Calculated properties

crystal & symmetry & system & functional & remark & result \\
\hline
orthorhombic Mg₃SeTe₂ & Immm & - & PBEsol & - & E_form -0.95 eV per atom \\
tetragonal PtRb₂Cl₄ & P4/mmm & +3% [110] uniaxial strain, lateral dimensions fixed & PBE & - & calculated minimum direct band gap 1.937 eV \\
rhombohedral MnCdO₂ & R3̄m & biaxially strained by -1.2% in the (0001) plane & PBE & - & calculated band-gap energy 0.00 eV \\
Ir2Se3Te & P3m1 & - & PBE+D3(BJ) & - & density of states within about 0.2 eV of the Fermi energy 0.720 states/eV per atom \\
orthorhombic Pd₃Rb₂Se₄ & Fddd & uniaxially strained by +2% along [010] & PBEsol & - & longest Rb–neighbour distance in the first coordination sphere 4.227 Å; mean ε_trans -0.657 % \\
monoclinic Cu₃AgNi₂ & Pm & - & EAM (force field) & - & Voigt–Reuss–Hill shear modulus 22.87 GPa; Hill-averaged Young's modulus 63.84 GPa; ν_VRH 0.396; polycrystalline P-wave velocity 3.827 km/s; vt (polycrystal) 1.591 km/s; ΘD (elastic) 229.5 K \\
Sn2ZrTiO6 & P4/mmm & - & r2SCAN & doubtful: it includes the strain energy of another functional's geometry & E_form -2.44 eV per atom \\
trigonal Nb₂Pb₄O₉ & P3̄m1 & - & PBE & - & hole effective mass mh* harmonically averaged over directions 1.530 m₀ \\
monoclinic ZnCd₂Te₃ & Cm & uniaxially strained by +1% along [001] & PBE & - & calculated minimum direct band gap 0.564 eV \\
tetragonal Co₂IrTa & P4/mmm & - & PBEsol & - & density of states within about 0.2 eV of the Fermi energy 0.812 states/eV per atom; average vF 3.121 10⁵ m/s; free-carrier plasma energy averaged over all directions 4.514 eV; ħω_p,ab 4.306 eV; free-carrier plasma energy in the c direction 4.905 eV; ρ × λ (directional average) 9.969 10⁻¹⁶ Ω m² \\
Ta3Nb2N5 & Amm2 & - & PBEsol & - & cell volume per atom 10.6 Å³ per atom \\
tetragonal Ni₂PtFe₃ & P4/mmm & - & PBEsol & doubtful: it includes the strain energy of another functional's geometry & E_form -0.06 eV per atom \\